Cu self-diffusion along the coincidence interface of Cu(111) with W(110) (matched at 10:8 surface cells, rotated by 5.3°, W strained by -0.3% and -2.3%) was studied in DFT (r2SCAN) (remark: this method missed its lab check; an idealized interface), where its formation energy of the Cu vacancy equals 0.94 eV and its formation energy of the Cu self-interstitial equals 2.76 eV.
Cu self-diffusion along the Σ17 (410)[001] symmetric tilt grain boundary in fcc Cu was studied in DFT (r2SCAN) (remark: this method missed its lab check), where its formation energy of the Cu vacancy equals 0.43 eV and its formation energy of the Cu self-interstitial equals 0.26 eV.